Task: estimate the r²SCAN+rVV10 result for monoclinic TlKSiSeS2 (C2/m, #12).
Answer: ΔE(VB1–VB2) 0.05 eV

Task: estimate the r2SCAN result for tetragonal Pt6FeMn (P4/mmm, #123).
Answer: total magnetic moment per atom 1.19 μB/atom

Q: What does r2SCAN give for tetragonal ordered Mg2.5Zn0.5Pd2 (P4/mmm, #123)?
A: The spectral extent of optical hyperbolicity is 0.00 eV and the avg. Im ε_inter for λ from 800 to 2500 nm is 35.

Q: What does r2SCAN give for CsInF4·2H2O (C2/c)?
A: The bulk modulus divided by modulus of rigidity is 2.38, the longitudinal wave velocity is 3.27 km s⁻¹, the v_t is 1.70 km s⁻¹, the mean sound velocity v_m is 1.90 km s⁻¹, the T_Debye is 238 K and the minimum lattice thermal conductivity is 0.66 W/m-K.